First-principles data

TiTaMo2 (Cmcm) by rev-vdW-DF2 -> near-Fermi-level density of states (DOS, window half-width ≈ 0.2 eV) 1.272 states/eV per atom
AgAl₃Cu₄ (P3m1), (112̄0) surface plane, 6.8 Å film by DFT-r2SCAN -> near-Fermi-level density of states (DOS, window half-width ≈ 0.2 eV) 0.324 states/eV per atom
Co₃Pt (I4/mmm), (100) surface plane, 3.6 Å film by HSEsol (remark: doubtful: the cells may be in different spin or electronic states, so their differences needn't come from the stated change) -> near-Fermi-level density of states (DOS, window half-width ≈ 0.2 eV) 0.270 states/eV per atom, spin polarization near the Fermi level -32.80 %, largest local magnetic moment (spin contribution) 2.285 μ_B
Cl₂O₂Os (I4/mmm), two-dimensional crystal, 1 layer by rMS-RPBEl (remark: doubtful) -> near-Fermi-level density of states (DOS, window half-width ≈ 0.2 eV) 0.992 states/eV per atom, largest local magnetic moment (spin contribution) 0.016 μ_B
Rh₃V₂ (Immm) by DFT-HSE06 -> near-Fermi-level density of states (DOS, window half-width ≈ 0.2 eV) 0.685 states/eV per atom
AuO (C2/c), (001) surface, 7.7 Å film by DFT (LDA) -> near-Fermi-level density of states (DOS, window half-width ≈ 0.2 eV) 0.827 states/eV per atom
PdAg3 (Pmmn), (100) surface, 11.6 Å film by r2SCAN+SOC -> near-Fermi-level density of states (DOS, window half-width ≈ 0.2 eV) 0.260 states/eV per atom
YB₆ (yttrium hexaboride) (Pm3̄m), (110) surface plane, 5.8 Å film by DFT-PBEsol -> near-Fermi-level density of states (DOS, window half-width ≈ 0.2 eV) 0.319 states/eV per atom
Ge₂MnPt₇ (I4/mmm), (100) surface plane, 7.9 Å film by DFT-r2SCAN -> near-Fermi-level density of states (DOS, window half-width ≈ 0.2 eV) 0.556 states/eV per atom, spin polarization near the Fermi level 2.38 %, largest local magnetic moment (spin contribution) 4.305 μ_B
AuGa₂SnSr (Imm2), (100) surface plane, 4.4 Å film by mBEEF (remark: doubtful) -> near-Fermi-level density of states (DOS, window half-width ≈ 0.2 eV) 0.459 states/eV per atom
AgCaPdSi₂ (I4̄m2), (100) surface plane, 6.3 Å film by DFT (LDA) (remark: doubtful) -> near-Fermi-level density of states (DOS, window half-width ≈ 0.2 eV) 0.625 states/eV per atom
CrFeSb₄ (P2/m), (110) surface plane, 5.5 Å film by PBEsol+SOC -> near-Fermi-level density of states (DOS, window half-width ≈ 0.2 eV) 0.714 states/eV per atom, largest local magnetic moment (spin contribution) 2.085 μ_B, max. abs. orbital moment on a single atom 0.093 μ_B
GaIn₄Te₅ (Immm), (001) surface plane, 10.8 Å film by DFT-HSE06 -> near-Fermi-level density of states (DOS, window half-width ≈ 0.2 eV) 0.340 states/eV per atom
Ir2Rh (P-3m1), (0001) surface, 13.2 Å film by DFT-HSE06 -> near-Fermi-level density of states (DOS, window half-width ≈ 0.2 eV) 0.859 states/eV per atom
Mg2AuAg (Fm-3m), (110) surface, 18.5 Å film by DFT (LDA) -> near-Fermi-level density of states (DOS, window half-width ≈ 0.2 eV) 0.311 states/eV per atom
Pd₂Te (I4/mmm), (001) surface plane, 4.1 Å film by DFT-r2SCAN (remark: doubtful) -> near-Fermi-level density of states (DOS, window half-width ≈ 0.2 eV) 0.447 states/eV per atom
SrGa5 (P6/mmm), (11-20) surface, 9.1 Å film by DFT-r2SCAN (remark: doubtful) -> near-Fermi-level density of states (DOS, window half-width ≈ 0.2 eV) 0.472 states/eV per atom
PdS (palladium sulfide) (P6₃/mmc), (112̄0) surface plane, 10.8 Å film by DFT-PBEsol -> near-Fermi-level density of states (DOS, window half-width ≈ 0.2 eV) 0.515 states/eV per atom
HfNbAu (P4/nmm) by DFT-HSE06 -> near-Fermi-level density of states (DOS, window half-width ≈ 0.2 eV) 0.573 states/eV per atom
Al₃Hf₂Ir (P6₃/mmc), (101̄0) surface plane, 9.0 Å film by DFT (LDA) -> near-Fermi-level density of states (DOS, window half-width ≈ 0.2 eV) 0.900 states/eV per atom
Ba₂CaSr (F4̄3m), (110) surface plane, 9.9 Å film by DFT-HSE06 (remark: doubtful) -> near-Fermi-level density of states (DOS, window half-width ≈ 0.2 eV) 1.074 states/eV per atom
AlHfNTi₂ (Cmcm), (110) surface plane, 11.9 Å film by r2SCAN+SOC -> near-Fermi-level density of states (DOS, window half-width ≈ 0.2 eV) 0.754 states/eV per atom
AlFeMnW (F4̄3m) by PBEsol+SOC -> near-Fermi-level density of states (DOS, window half-width ≈ 0.2 eV) 0.255 states/eV per atom
MgSc2Ir, (110) film, about 9 Å thick (on the ordered crystal's own axes), with Co for the outermost Ir by mBEEF -> near-Fermi-level density of states (DOS, window half-width ≈ 0.2 eV) 0.803 states/eV per atom
CaMg₃Zn (P2₁/m) by DFT (LDA) -> near-Fermi-level density of states (DOS, window half-width ≈ 0.2 eV) 0.522 states/eV per atom
As₂SSc₆ (C2/m), (110) surface plane, 10.6 Å film by DFT-PBEsol -> near-Fermi-level density of states (DOS, window half-width ≈ 0.2 eV) 1.297 states/eV per atom
Pt2Si3 (P63/mmc), (10-10) surface, 13.5 Å film by DFT-PBEsol -> near-Fermi-level density of states (DOS, window half-width ≈ 0.2 eV) 0.411 states/eV per atom
Ba2AuCu (Fm-3m), (110) surface, 5.5 Å film by DFT-PBEsol (remark: doubtful) -> near-Fermi-level density of states (DOS, window half-width ≈ 0.2 eV) 0.908 states/eV per atom
Mo₄Ta₃ (I4/mmm), (101) surface plane, 9.5 Å film by DFT-PBEsol -> near-Fermi-level density of states (DOS, window half-width ≈ 0.2 eV) 1.085 states/eV per atom
Rh3In (I4/mmm), (100) surface, 3.9 Å film by DFT-HSE06 -> near-Fermi-level density of states (DOS, window half-width ≈ 0.2 eV) 0.848 states/eV per atom
Fe₂SnU₂ (P4/mbm), (100) surface plane, 10.8 Å film by DFT-PBEsol -> near-Fermi-level density of states (DOS, window half-width ≈ 0.2 eV) 1.552 states/eV per atom
Sc2Zn (I4/mmm), (100) surface, 9.8 Å film by DFT-PBEsol -> near-Fermi-level density of states (DOS, window half-width ≈ 0.2 eV) 1.350 states/eV per atom